| Crystal | Symmetry | Method | Mean distance from the Cs site to its 9 nearest neighbours [Å] |
|---|---|---|---|
| monoclinic CsBr₂ | C2/m | DFT-r2SCAN | 3.808 |
| monoclinic Cs₂SiGeH₆ | Pm | DFT-r2SCAN | 3.192 |